Simulation summary

- SrRuCoAs₂ [I4̄m2, tetragonal], Ru_{Co}⁰, relative to the pure elements, supercell of 25 atoms: HSE06 (remark: doubtful: it includes the strain energy of another functional's geometry) formation energy -0.98 eV
- Zr₂InN [Cmcm, orthorhombic], (001) face, 6.9 Å thin film: r2SCAN density of states within about 0.2 eV of the Fermi level 0.648 states/eV per atom
- CaP3 [C2/m], (100) surface, 7.9 Å film: HSE12s calculated band gap 0.37 eV
- Ba₂Pt₂Al [R3̄m, rhombohedral]: PBEsol volume 32.4 Å³ per atom
- EuTl₃ [Pm3̄m, cubic], (111) face, 8.2 Å thin film: r2SCAN spin polarisation near the Fermi level 29.65 %, largest spin moment on one atom 6.603 μB
- HoAu2 [I4/mmm], (001) surface, 9.0 Å film: PBEsol surface energy 1.25 J/m²
- Zr₄IrGa [P4/mcc, tetragonal], V_{Zr}⁰, relative to the pure elements, supercell of 24 atoms: r2SCAN formation energy 2.92 eV
- MgCuAs [P3m1, trigonal], (112̄0) face, 8.2 Å thin film: HSE06 (remark: doubtful: it includes the strain energy of another functional's geometry) surface energy 0.79 J/m²
- TiTa₂Ge₃Si₃ [C2, monoclinic], (001) face, 20.0 Å thin film: r2SCAN+rVV10 (remark: doubtful: it includes the strain energy of another functional's geometry) surface energy 2.52 J/m²
- VMoNbS₆ [Cm, monoclinic], nanosheet, 1L nanosheet: rVV10 formation energy -0.94 eV per atom
- TiTaW₂ [F4̄3m, cubic], (110) face, 4.5 Å thin film: HSE12s+SOC work function 4.58 eV
- Zr3Ta3Al2C4 [P3m1], Sn substituting for Al (next to 6 Al, 3 Ta and 3 Zr), 1 in 6: WC density of states within about 0.4 eV of the Fermi level 0.311 states/eV per atom
- ordered MoSe₁.₅Te₀.₅, V_{Te}⁰ in a sheet, 36-atom supercell: r2SCAN (remark: doubtful) electron affinity 4.60 eV
- CoCu₂Al₈ [C2/m, monoclinic], (001) face, 5.0 Å thin film: SevenNet-l3i5 (machine-learned potential) surface energy 1.06 J/m²
- DyCuAs₂ [P4/nmm, tetragonal]: BEEF-vdW (remark: doubtful) density of states within about 0.2 eV of the Fermi level 0.948 states/eV per atom
- rhombohedral LaGaO₃, Cd_{Ga}, sublattice concentration 1/6: LDA net spin moment of the cell 0.999 μB, largest spin moment on one atom 0.124 μB
- Y₂ZnIn [Fm3̄m, cubic], (110) face, 12.8 Å thin film: r2SCAN+SOC calculated band gap 0.00 eV
- BiMnSe₃ [P2₁/m, monoclinic], (010) face, 12.7 Å thin film: PBEsol work function 4.89 eV
- KInSbH [R3m]: HSE06 calculated band gap 1.43 eV
- NbTi₃O₈ [Pmm2, orthorhombic], Nb_{Ti}⁰ (site 1 of 3), relative to the pure elements, supercell of 24 atoms: r2SCAN+SOC (remark: doubtful: it includes the strain energy of another functional's geometry) formation energy 2.32 eV
- Sr₂Mg₄SnGe₃ [P4̄m2, tetragonal], V_{Ge}⁰ (5-fold site), relative to the pure elements, supercell of 30 atoms: rev-vdW-DF2 (remark: doubtful: it includes the strain energy of another functional's geometry) formation energy 1.98 eV
- Ta₃Mo₅ [P4/mmm, tetragonal], W_{Mo} (next to 2 Mo and 6 Ta), sublattice concentration 1/20: HSE06 (remark: doubtful: it includes the strain energy of another functional's geometry) substitution energy 0.15 eV
- ordered Si₀.₅Ge₀.₅ [R3, rhombohedral], V_{Ge}⁰ (site 3 of 4), supercell size: 48 atoms, chemical potential limit: Si-rich: PBEsol formation energy 2.48 eV
- KNaHg₂Br₆ [R3̄, rhombohedral], V_{Hg}⁰, 40-atom supercell: HISS calculated widest gap near the Fermi level 3.047 eV, net spin moment of the cell 2 μB, largest spin moment on one atom 0.163 μB